DFT results

spinel cadmium aluminum oxide, neutral v(Cd), 28-atom cell
functional: PBE
mean outward relaxation of the nearest neighbours around the defect: 0.034 Å
maximum displacement of a host atom from its unrelaxed position: 0.072 Å

Ca2AuAs in Immm, no. 71, neutral v(As), under -3% of biaxial strain in the (110) plane (on the ordered crystal's own axes), 32-atom cell
functional: PBEsol
mean outward relaxation of the nearest neighbours around the defect: -0.035 Å
maximum displacement of a host atom from its unrelaxed position: 0.131 Å

Pt4GeSi3 in Pm, no. 6, neutral v(Pt) (site 1 of 4), 32-atom cell
functional: r2SCAN
mean outward relaxation of the nearest neighbours around the defect: -0.110 Å
maximum displacement of a host atom from its unrelaxed position: 0.221 Å

Pb3S2Se in P-3m1, no. 164, neutral Pb(Se), 36-atom cell
functional: PBEsol
mean outward relaxation of the nearest neighbours around the defect: 0.074 Å
maximum displacement of a host atom from its unrelaxed position: 0.082 Å

HfTa2NbC4 in P2/m, neutral C vacancy (next to 1 Hf, 2 Nb and 3 Ta), 32-atom cell
functional: PBEsol
mean outward relaxation of the nearest neighbours around the defect: 0.090 Å
maximum displacement of a host atom from its unrelaxed position: 0.117 Å

KHg2 in Imma, neutral K vacancy, 24-atom cell
functional: r2SCAN
mean outward relaxation of the nearest neighbours around the defect: -0.043 Å
maximum displacement of a host atom from its unrelaxed position: 0.131 Å

Pt3PdGeSi3 in Pm, no. 6, neutral v(Si) (next to 2 Pd, 4 Pt and 2 Si), 32-atom cell
functional: r2SCAN
mean outward relaxation of the nearest neighbours around the defect: 0.019 Å
maximum displacement of a host atom from its unrelaxed position: 0.138 Å

Cu3Au-type PdAu3, neutral Pd(Au), 32-atom cell
functional: PBEsol
mean outward relaxation of the nearest neighbours around the defect: -0.016 Å
maximum displacement of a host atom from its unrelaxed position: 0.025 Å